DFT results

a-InGaZnO₄ (cooling rate 270 K/ps), O atom (bonded to 1 In, 1 Ga and 1 Zn; 3.29 Å from the defect) at an O vacancy holding one H (charge -1; as H on metal; the missing O was bonded to 2 In and 2 Zn; nearest metals Zn at 1.9 Å, In at 2.0 Å, In at 2.5 Å, Zn at 2.8 Å and In at 3.5 Å)
functional: r2SCAN
remark: such values missed their lab check; a learned potential made the glass; metals trap two of the electrons, and in HSE06 such forms are almost never as stable as charge +1; includes a lasting rearrangement of the glass
NQCC C_Q for ¹⁷O: 5.18 MHz
EFG asymmetry parameter η: 0.70

In-Ga-Zn oxide (amorphous, 3:1:2 metal atomic ratio), O atom (bonded to 1 In, 1 Ga and 1 Zn; 3.87 Å from the defect) at an O vacancy holding one H (charge +1; as H on metal; the missing O was bonded to 3 In and 1 Zn; nearest metals Zn at 1.7 Å, In at 2.2 Å, In at 2.5 Å, In at 2.6 Å and In at 3.4 Å)
functional: LAK on r2SCAN geometries
remark: such values missed their lab check; a learned potential made the glass; includes a lasting rearrangement of the glass
NQCC C_Q for ¹⁷O: -4.54 MHz

amorphous GaZnO_x (Ga/Zn = 1/2), O atom (bonded to 2 Ga and 1 Zn; 3.09 Å from the defect) at an O vacancy (charge +2; the missing O was bonded to 1 Ga and 2 Zn; nearest metals Zn at 2.5 Å, Zn at 2.5 Å, Ga at 2.9 Å, Ga at 3.1 Å and Ga at 3.4 Å)
functional: HSE06 on r2SCAN geometries
remark: such values missed their lab check; a learned potential made the glass; includes a lasting rearrangement of the glass; the sign means little, as η is near 1
NQCC C_Q for ¹⁷O: -4.58 MHz

amorphous In-Ga-Zn oxide (In:Ga:Zn = 2:1:1), O atom (bonded to 2 In, 1 Ga and 1 Zn; 3.60 Å from the defect) at an O vacancy (charge +2; the missing O was bonded to 2 In, 1 Ga and 1 Zn; nearest metals Zn at 2.2 Å, Ga at 2.4 Å, In at 2.4 Å, In at 2.6 Å and Zn at 3.5 Å)
functional: LAK on r2SCAN geometries
remark: such values missed their lab check; a learned potential made the glass; the sign means little, as η is near 1
NQCC C_Q for ¹⁷O: -2.00 MHz

In-Ga-Zn oxide (amorphous, 2:2:1 metal atomic ratio), O atom (bonded to 2 In, 1 Ga and 1 Zn at 1.93 to 2.31 Å), pristine, quenched model 2
functional: r2SCAN with semicore states
remark: such values missed their lab check; a learned potential made the glass
NQCC C_Q for ¹⁷O: -1.74 MHz

In-Ga-Zn oxide (amorphous, 1:3:2 metal atomic ratio), O atom (bonded to 1 In, 2 Ga and 1 Zn; 2.75 Å from the defect) at an O vacancy holding two H (charge +2; as one H on metal and a hydroxyl; the missing O was bonded to 1 In, 1 Ga and 2 Zn; nearest metals Ga at 1.7 Å, Zn at 2.1 Å, Zn at 2.3 Å, In at 2.8 Å and Ga at 3.5 Å)
functional: HSE06 on r2SCAN geometries
remark: such values missed their lab check; a learned potential made the glass
NQCC C_Q for ¹⁷O: 3.03 MHz

In-Ga-Zn oxide (amorphous, 1:1:2 metal atomic ratio), O atom (bonded to 2 Ga and 1 Zn; 3.88 Å from the defect) at an O vacancy holding two H (charge 0; as two H on metals; the missing O was bonded to 2 In and 2 Zn; nearest metals Zn at 1.8 Å, In at 2.2 Å, In at 2.4 Å, Zn at 3.0 Å and Ga at 3.4 Å)
functional: HSE06 on r2SCAN geometries
remark: such values missed their lab check; a learned potential made the glass
NQCC C_Q for ¹⁷O: 4.94 MHz

In-Ga-Zn oxide (amorphous, 4:2:3 metal atomic ratio), O atom (bonded to 2 In and 2 Zn; 3.50 Å from the defect) at interstitial H (charge -1; as a hydroxyl; nearest metals Zn at 2.3 Å, Ga at 2.5 Å, Zn at 2.6 Å, In at 2.8 Å and Zn at 2.9 Å)
functional: LAK on r2SCAN geometries
remark: such values missed their lab check; a learned potential made the glass; it may ionize in a larger cell; metals trap two of the electrons, and in HSE06 such forms are almost never as stable as charge +1; includes a lasting rearrangement of the glass
NQCC C_Q for ¹⁷O: 4.02 MHz